At the HSE level, Na6CoS4(10-10) surface [P63mc, no. 186] (top layer Na, then 2 Na, from the bulk band edges) shows an ionization potential (IP) of 4.06 eV.